- Ru<sub>2</sub>CoNiAl<sub>4</sub> (R-3m, no. 166), ε_[0001] = +3.6%, uniaxial: PBE lattice constant a 4.124 Å, length of lattice vector c 21.08 Å, mass per unit volume 6.859 g/cm³, average nearest-neighbor distance 2.525 Å, shortest Co–neighbor distance in the first coordination shell 2.521 Å, distance from Co to its farthest first-shell neighbor 2.617 Å
- Cs<sub>2</sub>Ag<sub>2</sub>CrO<sub>4</sub> (C2/m, no. 12): PBE+U lattice constant a 11.32 Å, b-axis length 5.773 Å, length of lattice vector c 10.99 Å, β (conventional cell) 97.20 °
- CdSnSSe (Amm2, no. 38), at p = 6 GPa: r2SCAN lattice constant a 3.993 Å, b-axis length 3.847 Å, length of lattice vector c 11.41 Å, mass per unit volume 6.483 g/cm³, average nearest-neighbor distance 2.683 Å, average of the 5 shortest interatomic distances from the Cd site 2.738 Å
- K3Ca2SbO6 (Fddd): PBEsol lattice constant a 7.193 Å, b-axis length 9.823 Å, length of lattice vector c 20.09 Å, mass per unit volume 3.886 g/cm³, average nearest-neighbor distance 2.244 Å, shortest Ca–neighbor distance in the first coordination shell 2.367 Å